Compound; Space group; Case; Method; Result
B2 nickel monoaluminide; No. 221; under uniaxial strain of -1% in the [110] direction; DFT (PBE); "near-Fermi-level density of states (DOS, window half-width ≈ 0.2 eV) 0.424 states/eV per atom; Fermi velocity averaged over the Fermi surface 6.901 10⁵ m/s; energy relative to the unstrained structure 0.950 meV atom⁻¹; uniaxial stress (+ tensile, − compressive) -2.266 GPa"
IrPd3Si4; P4mm; -; DFT (PBE); volume per atom 14.3 Å^3/atom